{"formula": "Li₁₁AgZr₄Nb₄Te₈O₄₈", "sg": "P1", "xc": "r²SCANh", "theoretical band gap with spin-orbit coupling [eV]": 2.79, "density [g/cm³]": 5.34, "energy above competing phases [meV/atom]": 16}
{"formula": "Li₃CuGa₄Si₈O₂₄", "sg": "C2", "xc": "hybrid DFT (HSE06)", "theoretical band gap with spin-orbit coupling [eV]": 3.41, "density [g/cm³]": 3.92, "energy above competing phases [meV/atom]": 56}
{"formula": "HfGeO₄", "sg": "I4₁/amd", "xc": "hybrid DFT (HSE06)", "theoretical band gap with spin-orbit coupling [eV]": 6.29, "energy above competing phases [meV/atom]": 10}
{"formula": "Sr₃SnNb₈O₂₄", "sg": "P1̄", "xc": "hybrid DFT (HSE06)", "theoretical band gap with spin-orbit coupling [eV]": 3.00}
{"formula": "MoTe₅O₁₈", "sg": "P3̄", "xc": "hybrid DFT (HSE06)", "theoretical band gap with spin-orbit coupling [eV]": 3.17}
{"formula": "K₁₂Ti₁₂TeS₂₉", "sg": "C2", "xc": "r²SCANh", "theoretical band gap with spin-orbit coupling [eV]": 1.92, "density [g/cm³]": 2.63, "energy above competing phases [meV/atom]": 39}
{"formula": "Cs24Sn7As2Te23", "sg": "P1", "xc": "HSEsol", "theoretical band gap with spin-orbit coupling [eV]": 1.30, "density [g/cm³]": 4.64, "energy above competing phases [meV/atom]": 18}
{"formula": "In₂GaAlSb₄", "sg": "I4̄", "xc": "hybrid DFT (HSE06)", "theoretical band gap with spin-orbit coupling [eV]": 0.62, "energy above competing phases [meV/atom]": 6}
{"formula": "PbIn16Se7S16", "sg": "Cm", "xc": "HSEsol", "theoretical band gap with spin-orbit coupling [eV]": 1.68, "density [g/cm³]": 4.25, "energy above competing phases [meV/atom]": 87}
{"formula": "Be₈Ge₈BiP₁₅", "sg": "P1", "xc": "r²SCANh", "theoretical band gap with spin-orbit coupling [eV]": 1.00, "energy above competing phases [meV/atom]": 40}
{"formula": "Zn₁₆ReP₇N₂₄", "sg": "Cm", "xc": "r²SCANh", "theoretical band gap with spin-orbit coupling [eV]": 1.71, "energy above competing phases [meV/atom]": 25}
{"formula": "Mg₁₆Hf₁₆PN₃₁", "sg": "Fmm2", "xc": "r²SCANh", "theoretical band gap with spin-orbit coupling [eV]": 1.49, "density [g/cm³]": 8.48, "energy above competing phases [meV/atom]": 44}
{"formula": "Cs8Li4Ga3AlAs8", "sg": "C2", "xc": "HSE06+D3", "theoretical band gap with spin-orbit coupling [eV]": 1.72, "density [g/cm³]": 4.97, "energy above competing phases [meV/atom]": 0}
{"formula": "NaZn6Al17Te32", "sg": "P-4", "xc": "hybrid DFT (HSE06)", "theoretical band gap with spin-orbit coupling [eV]": 2.20, "density [g/cm³]": 4.66, "energy above competing phases [meV/atom]": 13}
{"formula": "Zn₈Ge₆IrSbO₂₄", "sg": "P1̄", "xc": "r²SCANh", "theoretical band gap with spin-orbit coupling [eV]": 1.48, "density [g/cm³]": 7.24, "energy above competing phases [meV/atom]": 122}
{"formula": "Mg₃₁SnO₃₂", "sg": "Pm3̄m", "xc": "hybrid DFT (HSE06)", "theoretical band gap with spin-orbit coupling [eV]": 3.13}
{"formula": "Ba₂₃AgW₇TcO₄₈", "sg": "F4̄3m", "xc": "r²SCANh", "theoretical band gap with spin-orbit coupling [eV]": 1.62, "density [g/cm³]": 6.59, "energy above competing phases [meV/atom]": 99}
{"formula": "AuSb16F47", "sg": "Cm", "xc": "hybrid DFT (HSE06)", "theoretical band gap with spin-orbit coupling [eV]": 3.17}
{"formula": "Bi₂Mg₁₆Cd₇Te₂₃", "sg": "P1", "xc": "HSEsol", "theoretical band gap with spin-orbit coupling [eV]": 0.77, "density [g/cm³]": 4.63, "energy above competing phases [meV/atom]": 57}
{"formula": "In₃Ga₂₇Rh₂O₄₈", "sg": "P1", "xc": "r²SCANh", "theoretical band gap with spin-orbit coupling [eV]": 2.31, "density [g/cm³]": 6.20, "energy above competing phases [meV/atom]": 37}
{"formula": "TlAgZn₇Be₇S₁₆", "sg": "Cm", "xc": "r²SCANh", "theoretical band gap with spin-orbit coupling [eV]": 1.56, "density [g/cm³]": 3.91, "energy above competing phases [meV/atom]": 79}
{"formula": "W₄(N₂)(N₃H)(N₃)₂₂", "sg": "P1", "xc": "HSE06+D3", "theoretical band gap with spin-orbit coupling [eV]": 0.74, "energy above competing phases [meV/atom]": 765}
{"formula": "(NH₄)₇Cu(NH₃)(IO₄)₈", "sg": "P1", "xc": "HSE06+D3", "theoretical band gap with spin-orbit coupling [eV]": 1.73, "density [g/cm³]": 3.16, "energy above competing phases [meV/atom]": 368}
{"formula": "Bi₁₂AuTa₃O₂₈", "sg": "P1", "xc": "hybrid DFT (HSE06)", "theoretical band gap with spin-orbit coupling [eV]": 1.82, "density [g/cm³]": 9.35, "energy above competing phases [meV/atom]": 51}